Calculated properties

A top Cu atom (originally bonded to 4 Cl) carrying 1 acnac (the surface has 1 Cl fewer; acnac = 4-iminopent-2-en-2-olate) on (001) CuCl₂ (1.67 nm² cell) was studied in r²SCAN+rVV10 (remark: a lower magnetic state may exist), where its Bader charge of the Cu atom equals 1.09 e, its total Bader charge of the ligands equals -0.41 e, its outward displacement of the Cu atom equals 1.81 Å, its length of the Cu atom's shortest bond to the surface equals 2.26 Å and its number of the Cu atom's remaining bonds to the surface equals 2.
A top Cu atom (originally bonded to 3 Cl) carrying 1 DME (DME = 1,2-dimethoxyethane) on CuCl(110) (1.60 nm² cell) was studied in r²SCAN+rVV10 (remark: the whole slab distorted, so it may not be the real surface), where its Bader charge of the Cu atom equals 0.64 e, its total Bader charge of the ligands equals 0.03 e, its outward displacement of the Cu atom equals 0.38 Å, its length of the Cu atom's shortest bond to the surface equals 2.28 Å and its number of the Cu atom's remaining bonds to the surface equals 3.